First-principles data

r²SCAN predicts that missing O atom with 2 F atoms added, near the boundary of amorphous SiO₂ on amorphous InGaZnO₄ (0.7 Å deep in a-InGaZnO₄, measured from interface 2) (remark: one site in one model; a lower structure may be missing; not checked against measurements) has a binding energy of 2 F relative to free atoms (positive = bound), with the Fermi level at the valence band maximum of amorphous InGaZnO₄ of 6.24 eV, an energy required to remove 2 F as free atoms, with EF at the mid-gap of amorphous InGaZnO₄ of 7.75 eV and an E_bind(2 F) referenced to free atoms, positive for binding, at EF = EC of a-InGaZnO₄ of 9.26 eV.